Calculations on Tm(OH)₂Cl (space group Pnma, no. 62) with HSE (remark: 4f levels left out) yield a calculated layer band gap of 5.79 eV.
Calculations on the (001) surface of BaNb2O6 (space group C2221) (ending in 3 O over 2 Nb, from the bulk band edges) with r²SCAN yield an ionization potential of 7.04 eV.
Calculations on the (10-11) surface of ScNi5 (space group P6/mmm) (ending in half a plane of Ni over Ni and ScNi2) with r²SCAN yield an outer atoms move out from slab middle (Ni) of -0.06 Å.
With HSE, we obtain for NbTe₂ (niobium ditelluride) (space group P6₃/mmc, no. 194) (layer: kind 2 of 2) a calculated layer band gap of 0.41 eV.
With r²SCAN+U, we obtain for the (10-1) surface of Ca2ScWO6 (space group P21/c) (ending in O over O and O, from the bulk band edges) an electron affinity of 2.67 eV.
With HSE, we obtain for a random mixed crystal of Sr₃Si₀.₁₂₅Ge₀.₈₇₅O (space group Pnma, no. 62) a calculated band gap of 0.71 eV.
Calculations on F on O's site in PrInO3 (space group Pnma) (site 4c at 0.45 0.25 0.62, in the growth that favours it most) with r²SCAN with HSE06 band edges yield a formation energy with Fermi level in mid gap of 0.00 eV.
Calculations on the (100) face of NdNiC₂ (space group Amm2, no. 38) (terminated by a half layer of Nd over NiC₂) with r²SCAN yield a work function of 2.59 eV.
With r²SCAN, we obtain for the (101̄0) face of CaAgP (space group P6̄2m, no. 189) (terminated by CaAgP over Ag) a work function of 3.00 eV.
With r²SCAN, we obtain for the (101̄1) face of Y₂Rh₃Ge (space group R3̄m, no. 166) (terminated by a half layer of Rh over Y) a surface energy of 1.67 J/m2.
With r²SCAN, we obtain for the (112) face of NdNiAl₄ (space group Cmcm, no. 63) (terminated by Al over Ni) a tensile surface stress averaged over directions of 1.3 N/m.
With r²SCAN, we obtain for a random alloy of Cr0.5Ti0.5N (space group Fm-3m) a mixing energy of 51.1 meV/atom, an interaction parameter of 0.409 eV per shared site, a density of 5.76 g/cm³ and a volume above Vegard's law of 0.5 %.